| compound | space group | functional | result |
|---|---|---|---|
| tetragonal ZnAu₆Nb | #123 | DFT (PBEsol) | density of states within about 0.2 eV of the Fermi energy 0.476 states/eV per atom; elastic stiffness c11 152.7 GPa; elastic stiffness c12 165.7 GPa; elastic stiffness c13 149.4 GPa; elastic stiffness c33 257.6 GPa; elastic stiffness c44 51.55 GPa |
| tetragonal InCoFe | #107 | r2SCAN meta-GGA | density of states within about 0.2 eV of the Fermi energy 0.599 states/eV per atom; mean Fermi velocity ⟨vF⟩ 4.320 10⁵ m/s; spin polarization around the Fermi energy -57.85 %; polycrystalline shear modulus in the Voigt-Reuss-Hill approximation 59.28 GPa; VRH-averaged elastic modulus E 153.5 GPa; elastic stiffness c11 179.0 GPa |
| SnV2S5Te | P3m1 | r2SCAN+D3(BJ) | density of states within about 0.2 eV of the Fermi energy 0.123 states/eV per atom; spin polarization around the Fermi energy 84.74 %; largest local magnetic moment (spin contribution) 1.260 μ_B |
| TaCoNiAl5 | Pmm2 | DFT-LDA | density of states within about 0.2 eV of the Fermi energy 0.473 states/eV per atom |